At the AM05 level, Zn4Sn2SiGeN8 (space group Pm) (remark: doubtful: it includes the strain energy of another functional's geometry) shows a ΔE_mix vs. Pmn21 Zn2SnGeN4 and Pmn21 Zn2SnSiN4 of 2.575 meV atom⁻¹.